First-principles data

tetragonal IrNb<sub>2</sub>Ta (P4<sub>2</sub>/mmc) | r²SCAN | states at the Fermi level: 0.46 per eV per atom